* NdSF (space group P4/nmm), O on the F site, under the most favorable growth conditions for the defect: r2SCAN with HSE06 band edges formation energy E_f of the defect with charge 0 for a Fermi level at the top of the valence band 1.06 eV
* mercury(II) hydroxide nitrate (space group P21/c), Eu on the Hg site: r2SCAN+rVV10 with HSE06 band edges (0/1-) charge transition level below the CBM 0.48 eV
* Mg2FePt9 (space group P4/mmm): r²SCAN EFG tensor eigenvalue Vzz for Fe -0.12 ×10²¹ V/m²
* Pn-3m SiC2N4(110) on P-43m Cu3VSe4(110): r2SCAN+rVV10 closest atomic contact across the interface 1.94 Å
* FeAuTe4 (space group C2/m): r²SCAN Curie temperature 237 K, mean-field transition temperature TMF 298 K, Curie–Weiss θ 298 K, quadratic spin-wave dispersion coefficient 397 meV Å², magnetic exchange stiffness (Aex) 2.8 pJ/m
* amorphous Fe58Co21B21 alloy (at.%): r²SCAN (remark: a learned potential made the glass) elastic modulus 174.041 GPa
* Y4PtBi (space group P21/m): r²SCAN formation enthalpy -0.84 eV/atom
* monoclinic zirconium(IV) oxide, N on the O site neighboring Sr on the Zr site: PBE0 (remark: N_O–Sr_Zr(+5) may not be converged; the host may rearrange around Sr_Zr(0)) E_bind (energy released on pairing) for (N_O-Sr_Zr)[5+] from N_O[5+] + Sr_Zr[0] 1.13 eV
* Y2FeZn (space group P4/mmm): r2SCAN + SOC μ_orb of Y (spins ∥ c) -0.005 Bohr magnetons
* Ca3IrAg (space group Fmmm), Mössbauer hyperfine parameters of 193Ir: r²SCAN quadrupole splitting (QS) at the Ir site -4.73 mm/s, EFG tensor eigenvalue Vzz for Ir -29.2 ×10²¹ V/m², (Vxx − Vyy)/Vzz at the Ir site 0.54
* YRuIrGa2 (space group I-4m2), Mössbauer hyperfine parameters of 193Ir: r²SCAN quadrupole splitting (QS) at the Ir site 4.12 mm/s, EFG tensor eigenvalue Vzz for Ir 26.7 ×10²¹ V/m², (Vxx − Vyy)/Vzz at the Ir site 0.00
* Ca3SiN3F (space group C2/c), free holes: r2SCAN + SOC (PF/τ)_max (300 K) 9.0 ×10¹⁰ W/(m K² s), (PF/τ)_max (600 K) 12 ×10¹⁰ W/(m K² s), (PF/τ)_max (900 K) 13 ×10¹⁰ W/(m K² s)
* hafnium diphosphide (space group Pnma): HSE06 + SOC thermopower S (undoped, c direction, 300 K) -2 μV K⁻¹, thermopower S (undoped, c direction, 600 K) -1 μV K⁻¹, thermopower S (undoped, c direction, 900 K) 0 μV K⁻¹
* Mg6IrPt5 (space group Cmmm): r²SCAN EFG tensor eigenvalue Vzz for Ir 16.9 ×10²¹ V/m², (Vxx − Vyy)/Vzz at the Ir site 0.14, abs(CQ) for Ir 334 MHz, highest Ir NQR frequency 168 MHz
* Y2Au2In (space group P4/mbm): r²SCAN EFG tensor eigenvalue Vzz for Au 18.7 ×10²¹ V/m², (Vxx − Vyy)/Vzz at the Au site 0.71, abs(CQ) for Au 247 MHz, highest Au NQR frequency 133 MHz
* VAs (space group Cmcm): r2SCAN + SOC μ_orb of As (spins ∥ c) 0.002 Bohr magnetons, orbital moment per V atom (M ∥ a) -0.018 Bohr magnetons, orbital moment per As atom (M ∥ a) 0.002 Bohr magnetons